formula  system  method  remark  standard-state Gibbs free energy change (25 °C) [kJ/mol]
aqueous conversion of [Zr(O2)(H2O)6]²⁺ (distorted dodecahedral, singlet, ligand bound by 2 O) to [Zr(HO2)(OH)(H2O)5]²⁺ (dodecahedral, singlet, ligand bound by 1 O and 1 OH, protonated at coordinated O)  balanced by liquid water; ligand, in any protonation state: peroxide  LC-ωPBE-D3(BJ)/SMD//B3LYP-D4 with no outer waters  not checked against measurements  8.0
aqueous conversion of [Sr(OH)2(H2O)6] (distorted square antiprismatic, singlet) to [Sr(OH)2(H2O)4] (trigonal prismatic, singlet)  water gained or lost referenced to the liquid  r2SCAN-D4/SMD//B3LYP-D4 with no outer waters  not checked against measurements  15.4
the aqueous conversion of [Ga(C6H4O2)(H2O)4]⁺ (octahedral, singlet, ligand bound by 2 phenolic O) to [Ga(C6H5O2)(OH)(H2O)4]⁺ (octahedral, singlet, ligand bound by 1 phenolic O, protonated at phenolic O)  balanced by liquid water; ligand, in any protonation state: catecholate  PBE0-D3(BJ)/SMD//B3LYP-D4 with no outer waters  not checked against measurements  32.5
the aqueous conversion of [TiF(H2O)5]²⁺ (octahedral, doublet) to [TiF(H2O)6]²⁺ (pentagonal bipyramidal, doublet)  balanced by liquid water  PBE0-D3(BJ)/SMD//B3LYP-D4 with no outer waters  not checked against measurements  34.7
the aqueous conversion of [In(HP2O7)(OH)(H2O)3]⁻ (octahedral, singlet, ligand bound by 2 phosphoryl O, protonated at phosphoryl O) to [In(H2P2O7)(OH)2(H2O)2]⁻ (octahedral, singlet, ligand bound by 2 phosphoryl O, protonated at phosphoryl O ×2)  balanced by liquid water; ligand, in any protonation state: pyrophosphate  LC-ωPBE-D3(BJ)/SMD//B3LYP-D4 with no outer waters  not checked against measurements  0.5
aqueous conversion of [Ca(NH3)(H2O)7]²⁺ (square antiprismatic, singlet) to [Ca(NH3)(H2O)5]²⁺ (octahedral, singlet)  water gained or lost referenced to the liquid  LC-ωPBE-D3(BJ)/SMD//B3LYP-D4 with no outer waters  not checked against measurements  -2.3
the aqueous conversion of [MoOF(OH)2(H2O)2] (distorted octahedral, doublet) to [MoOF(OH)2(H2O)] (trigonal bipyramidal, doublet)  balanced by liquid water  PBE0-D3(BJ)/SMD//B3LYP-D4 with no outer waters  not checked against measurements  3.2
aqueous conversion of [CuF2(OH)(H2O)]⁻ (square planar, doublet) to [CuF2(OH)]⁻ (T-shaped, doublet)  water gained or lost referenced to the liquid  ωB97M-V/SMD//B3LYP-D4 with no outer waters  not checked against measurements  15.1
aqueous conversion of [Ga(C10H12N2O8)]⁻ (distorted octahedral, singlet, ligand bound by 2 amine N and 4 carboxyl O) to [Ga(C10H12N2O8)(H2O)]⁻ (octahedral, singlet, ligand bound by 2 amine N and 3 carboxyl O)  balanced by liquid water; ligand, in any protonation state: ethylenediaminetetraacetate  PBE0-D3(BJ)/SMD//B3LYP-D4 with no outer waters  not checked against measurements  22.0
aqueous conversion of [Fe(C6H5N3)(H2O)5]³⁺ (octahedral, sextet, ligand bound by 1 ring N, protonated at ring N) to [Fe(C6H5N3)(H2O)6]³⁺ (capped trigonal prismatic, sextet, ligand bound by 1 ring N, protonated at ring N)  balanced by liquid water; ligand, in any protonation state: benzotriazole  PBE0-D3(BJ)/SMD//B3LYP-D4 with no outer waters  not checked against measurements  40.7
aqueous conversion of [Zn(HS)(H2O)4]⁺ (distorted trigonal bipyramidal, singlet) to [Zn(HS)(H2O)5]⁺ (octahedral, singlet)  balanced by liquid water; ligand, in any protonation state: sulfide  ωB97M-V/SMD//B3LYP-D4 with no outer waters  not checked against measurements  10.0
aqueous conversion of [Ge(C3H4O3)(OH)2(H2O)] (trigonal bipyramidal, singlet, ligand bound by 1 alcohol O and 1 carboxyl O) to [Ge(C3H5O3)(OH)3] (tetrahedral, singlet, ligand bound by 1 alcohol O, protonated at carboxyl O)  balanced by liquid water; ligand, in any protonation state: L-lactate  ωB97M-V/SMD//B3LYP-D4 with no outer waters  not checked against measurements  6.8
aqueous conversion of [Sb(C2H3O2)(OH)2(H2O)] (seesaw, singlet, ligand bound by 1 carboxyl O) to [Sb(C2H3O2)(OH)2] (trigonal pyramidal, singlet, ligand bound by 1 carboxyl O)  balanced by liquid water; ligand, in any protonation state: acetate  ωB97M-V/SMD//B3LYP-D4 with no outer waters  not checked against measurements  -7.5
aqueous conversion of [Mn(NH3)(OH)(H2O)4]²⁺ (octahedral, quintet) to [Mn(NH3)(OH)(H2O)3]²⁺ (square pyramidal, quintet)  water gained or lost referenced to the liquid  LC-ωPBE-D3(BJ)/SMD//B3LYP-D4 with no outer waters  not checked against measurements  16.3
aqueous conversion of [Fe(C3H4N2)(H2O)5]²⁺ (octahedral, quintet, ligand bound by 1 ring N, protonated at ring N) to [Fe(C3H4N2)(H2O)4]²⁺ (trigonal bipyramidal, quintet, ligand bound by 1 ring N, protonated at ring N)  balanced by liquid water; ligand, in any protonation state: pyrazole  LC-ωPBE-D3(BJ)/SMD//B3LYP-D4 with no outer waters  not checked against measurements  8.7
aqueous conversion of [MoOCl(OH)3(H2O)]⁻ (distorted octahedral, doublet) to [MoOCl(OH)3]⁻ (trigonal bipyramidal, doublet)  water gained or lost referenced to the liquid  PBE0-D3(BJ)/SMD//B3LYP-D4 with no outer waters  not checked against measurements  -17.2